atomic O on Ni–Si-terminated NiSi(111) in the presence of 13.0 preadsorbed O per nm², simulation cell of 1.16 nm² in the surface plane
functional: rev-vdW-DF2
remark: the surface itself rearranges; the layer rearranges into a lower form than its reference; the layer has a lower arrangement that the search missed; may include a further rebuilding of the surface
shortest bond from adsorbate O to surface Si: 1.73 Å